First-principles data

Calculations on K2ZrWO6 [P4/mmm] (+1.5% shear strain between [110] and [001]) with GGA-PBE yield a calculated bandgap of 0.00 eV.

With HSEsol, we obtain for anhydrous magnesium chloride [C2/m] (on the lattice of CoCl2) a calculated bandgap of 6.85 eV. Experimentally, unstrained MgCl2 (R-3m) has a band gap of 9.2 eV.

With PBE0, we obtain for Bi1 Mn2 O6 Sc1 [R3] (+2.4% uniaxial strain along [0001]) a calculated bandgap of 1.42 eV.

Calculations on B2 lithium auride (+3% biaxial strain in the (111) plane) with GGA-PBEsol yield a calculated bandgap of 0.00 eV.

Calculations on ordered Cs0.5K0.5 [Pm-3m] with WC yield a calculated bandgap of 0.00 eV.

With vdW-DF-cx, we obtain for B2 C2 La1 [P4/mbm] (+0.5% uniaxial strain along [110]) a calculated bandgap of 0.00 eV.

Calculations on Au6 Pd1 Pt1 [P4/mmm] (+1.2% biaxial strain in the (001) plane) with GGA-PBE yield a calculated bandgap of 0.00 eV.

Calculations on PbPt2S2Te [P-4m2] (+0.8% biaxial strain in the (100) plane) with GGA-PBE yield a calculated bandgap of 0.00 eV.

With PBE0, we obtain for Y2Si3N4O3 [P-421m] a calculated bandgap of 4.80 eV.

Calculations on Nb1 O5 Ta1 [C2/m] (at 2 GPa) with HSE06@PBE yield a calculated bandgap of 3.72 eV.

Calculations on Al2 As1 Ga2 P3 [Amm2] (-1.2% uniaxial strain along [010]) with PBEsol+D3 yield a calculated bandgap of 1.19 eV.

With GGA-PBE, we obtain for Mg1 Pb1 S2 [R3m] (at 4 GPa) a calculated bandgap of 0.86 eV.